Computed values

Formula & Space group & Case & Functional & Interatomic separation r(Sn-O) for the 6 O atoms closest to Sn [Å] & Harmonic tin–oxygen stretch constant for the 6 closest oxygen atoms [eV/Å²] \\
\hline
ZnInGaO4 & R3m & Sn on In's site, ordered model, charge +1 & DFT-HSE06 & 2.09 & 6.1 \\